At the HSE06 ΔSCF level, a Hf atom (bonded to 6 O at 1.97 to 2.70 Å and 1 N at 2.05 Å; bonded to the added N; 1.3 Å into the orthorhombic Hf0.5Zr0.5O2 from the interface) at an O vacancy with added N (charge -1; 0.3 Å into the orthorhombic Hf0.5Zr0.5O2 from the interface) in a stack of orthorhombic Hf0.5Zr0.5O2(100)/amorphous SiO2 stack (remark: atoms' shifts narrowly missed their lab check; one small model of the interface; the alloy is an ordered stand-in; the frozen core made Hf's shifts 21% too large in test molecules) shows a core-level Hf 4f binding-energy shift (relative to the same atom without the defect) of -0.79 eV. At the r2SCAN ΔSCF level, a Hf atom (bonded to 6 O at 2.04 to 2.23 Å; 2.1 Å from the defect's centre; 3.2 Å into the monoclinic HfO2(010) from the electrode's outer plane) at an O vacancy (4.4 Å into the monoclinic HfO2(010) from the electrode's outer plane) in a stack of monoclinic HfO2(010) between Mo(110) electrodes with 5.6 more O per nm² (remark: atoms' shifts narrowly missed their lab check; one small model of the interface; the frozen core made Hf's shifts 21% too large in test molecules) shows a core-level Hf 4f binding-energy shift (relative to the same atom without the defect) of -0.56 eV. According to r2SCAN ΔSCF on HSE06 geometries, a Hf atom (bonded to 6 O at 1.95 to 2.33 Å; 3.3 Å from the defect's centre; 3.3 Å into the amorphous HfO2 from the SiO2/HfO2 interface nearest the channel's lower face) at an O vacancy (charge 0; 4.8 Å into the amorphous HfO2 from the SiO2/HfO2 interface nearest the channel's upper face) in a stack of HfO2/SiO2 on Si(110) (remark: atoms' shifts narrowly missed their lab check; one small model of the interface; without the defect, a final state kept from drawing electrons into an empty level; a final state kept from drawing electrons into an empty level; the frozen core made Hf's shifts 21% too large in test molecules) has a core-level Hf 4f binding-energy shift (relative to the same atom without the defect) of -0.14 eV.